formula  symmetry  functional  lightness (L*)  color coordinate a*  colour coordinate b*  C*
tetragonal Sr₂Au₅Ga₂  P4/mmm  DFT (r2SCAN)  79  9  -2  9
monoclinic WMoNiP₃  C2/m  DFT (r2SCAN)  77  -1  4  4
YMg4Ag  P-62m  DFT (r2SCAN)  85  -1  5  5
triclinic PtB  P-1  DFT (r2SCAN)  73  1  1  2
orthorhombic La₂RhGe  Amm2  DFT (r2SCAN)  77  -2  4  4
Sc2Al3Si2  C2/m  DFT (r2SCAN)  79  1  -1  2
triclinic Ag₃Zn₂In₂  P-1  DFT (r2SCAN)  90  1  -1  2
cubic V₆IrAs  Pm-3  DFT (r2SCAN)  84  0.00  2  2
tetragonal Sr₂AuIn₇  P-4m2  DFT (r2SCAN)  82  3  -3  4
hexagonal YCoP  P6₃/mmc  DFT (r2SCAN)  79  -2  21  21
C14 WBe₂  -  DFT (r2SCAN)  80  0.00  3  3
hexagonal YZnGa  P-6m2  DFT (r2SCAN)  72  9  4  9